Calculated properties

the reaction cyclo[CH2CH2CH2CH2CH2]* → cyclo[CH2CH2CH2CH2CH]* + H* on Si-terminated tetragonal MoSi2(112) | harmonic transition-state theory on r2SCAN+rVV10//rev-vdW-DF2 (remark: the same calculation in rev-vdW-DF2 missed its lab check on barriers) | log10(k_1/s⁻¹), forward step, T = 200 °C: 0.8 | log10(k_1/s⁻¹), forward step, T = 300 °C: 2.7 | log10(k_1/s⁻¹), forward step, T = 400 °C: 4.1 | log10 of the site-normalized backward rate constant in s⁻¹ at unit coverages, 300 °C: -5.1 | log10 of the reactive sticking coefficient at 300 °C: -9.5
amorphous InGaZnO4 (cooled at 270 K/ps), O atom (neighbours In at 2.05 Å (which has 5 O), In at 2.08 Å (6 O), In at 2.12 Å (6 O); 3.73 Å from the defect) at an O vacancy (charge 0; the missing O was bonded to 2 In and 1 Ga; nearest metals Ga at 1.1 Å, In at 2.0 Å, In at 3.0 Å, Zn at 3.2 Å and In at 3.6 Å) | HSE06 ΔSCF on r2SCAN geometries (remark: not checked against measurements; a learned potential made the glass; includes a lasting rearrangement of the glass) | O 1s core-level shift (CLS) from the mean O binding energy in the pristine film: -0.70 eV